When 2D SiGeTe2 (SnS prototype), top Si+Te, bottom Ge+Te (structure relaxed starting from a polar configuration) is calculated with r2SCAN+rVV10 (remark: not checked against measurements; the polarization's branch is taken from another method; another form is lower than the polar one), the in-plane 2D electric polarization is 427 pC/m and the effective charge from the dipole moment per metal atom divided by its polar displacement is 6.8 e.